| Crystal | Space group | System | Theory | Remark | ²⁹Si isotropic hyperfine coupling constant [MHz] | A_dip(²⁹Si) (A∥ = A_iso + 2A_dip) [MHz] |
|---|---|---|---|---|---|---|
| diamond cubic Si | Fd-3m | interstitial H, charge 0, spin 1/2, about D3d symmetry, nucleus: Si with 4 Si at 2.36 Å, 6.68 Å from the atom with the most spin, mean of 6 alike | HSE | this charge is never the stable one; probably depends on the cell's size; rough, as it's sensitive to the k-mesh; the isotropic part lacks core polarization | -6.94 | -0.02 |
| α-quartz O2Si | - | boron dopant on a silicon site complexed with a magnesium dopant on a silicon site, charge -2, spin 1/2, about C1 symmetry, nucleus: Si with 4 O at 1.59 to 1.62 Å, 3.48 Å from the atom with the most spin | DD-PBE0 on HSE06 geometries | the isotropic part lacks core polarization | 0.95 | -0.41 |
| beta-N4Si3 | - | manganese dopant on a silicon site, charge -2, spin 5/2, about Cs symmetry, nucleus: Si with 4 N at 1.64 to 1.75 Å, 2.94 Å from the atom with the most spin, mean of 3 alike | PBEsol on HSE06 geometries | the isotropic part lacks core polarization | -4.65 | -0.48 |
| 4H-SiC | P63mc | Al on Si's site next to a vacancy of C, 4H polytype, charge 0, spin 1/2, on the hexagonal site of C and the quasi-cubic site of Si, about Cs symmetry, nucleus: Si with 3 C at 1.87 to 1.88 Å, with the most spin | PBEsol on HSE06 geometries | the isotropic part lacks core polarization | -281 | -42.6 |